CsRbKCrF6 (F-43m, #216); MACE-MPA-0 (machine-learned potential) (remark: doubtful: the cell and its end members may not have kept one structure); energy of mixing from Cs2KCrF6 and Rb2KCrF6 in the Fm-3m structure: 1.990 meV/atom